When a free-standing 0.63 nm diameter [100] nanowire of Pt [Fm3̄m, no. 225] (temperature 300 K, axial current flow, 8 atoms in the 1D unit cell) is calculated with DFT-PBEsol (remark: not checked against measurements; another spin state competes), the ballistic conductance is 3.57 G₀, the ballistic conductance per cross-sectional area is 0.900 ×10¹⁵ S/m², the ratio to the bulk's ballistic conductance per area is 0.412 and the ratio to the bulk's conductivity (at the same constant relaxation time) is 0.215.
We ran harmonic transition-state theory on r2SCAN+rVV10//rev-vdW-DF2 on the reaction SiO* → O* + Si* on Al-terminated γ-TiAl(110) (remark: the same calculation in rev-vdW-DF2 missed its lab check on barriers; the saddle has no imaginary mode on a rigid slab; the slab's lower magnetic state isn't used) and found that its log10 of the forward rate constant in s⁻¹ (200 °C) is 12.4, its log10 of the forward rate constant in s⁻¹ (300 °C) is 12.5, its log10 of the forward rate constant in s⁻¹ (400 °C) is 12.5, its log10 of the backward rate constant in s⁻¹ (300 °C, per site at unit coverages) is 6.0 and its log10 of the reaction probability per collision from the gas (300 °C) is 0.0.
When an In atom (bonded to 5 O; 3.54 Å from the defect) at interstitial H (charge +1; as a hydroxyl; nearest metals Ga at 2.4 Å, Zn at 2.6 Å, In at 2.7 Å, Ga at 2.8 Å and In at 2.9 Å) in amorphous InGaZnO_x (In/Ga/Zn molar ratio 2/2/1) is calculated with DFT-r2SCAN (remark: such values missed their lab check, which had only other elements; a learned potential made the glass), the quadrupole coupling C_Q of ¹¹⁵In is 325 MHz and the field-gradient asymmetry η is 0.65.
When gaseous PdOF (name: fluorooxopalladium) is calculated with r2SCAN-D4//ωB97X-D3(BJ) (remark: not checked against measurements), the vertical ionization energy is 10.94 eV, the adiabatic ionization energy is 10.88 eV, the vertical electron affinity is 2.86 eV, the adiabatic electron affinity is 2.92 eV and the anion vertical detachment energy is 3.01 eV.